Computed values

Calculations on an In atom (bonded to 5 O; 3.17 Å from the defect) at an O vacancy (charge 0; the missing O was bonded to 2 In, 1 Ga and 1 Zn; nearest metals In at 2.0 Å, In at 2.1 Å, Ga at 2.4 Å, Zn at 2.4 Å and In at 3.2 Å) in InGaZnO4 with an amorphous structure with DFT-r2SCAN (remark: such values missed their lab check, which had only other elements; a learned potential made the glass) yield a ¹¹⁵In quadrupolar coupling constant C_Q of -216 MHz and an EFG asymmetry parameter η of 0.86.